Q: What does LAK on r2SCAN geometries give for In2O3 (Ia-3) with I on 4.17% of the O sites (1.9×10²¹ cm⁻³) (periodic array of neutral dopants, at the undoped r2SCAN lattice, no spin-orbit coupling) (remark: not checked against measurements)?
A: The Fermi level above the conduction band edge (undoped host with as many electrons in rigid bands) is 1.654 eV and the density of states at the Fermi level (undoped host with as many electrons in rigid bands) is 2.4e+21 per eV per cm³.